DFT results

Calculations on tetragonal AlZnZr₂ (space group P4/mmm) with SOGGA yield a B0 of 113 GPa.
With r2SCAN+rVV10, we obtain for orthorhombic In₆AgZnAu₄Y₄Sr₂ (space group Imm2) (remark: doubtful: it includes the strain energy of another functional's geometry) an E_form of -0.7 eV per atom.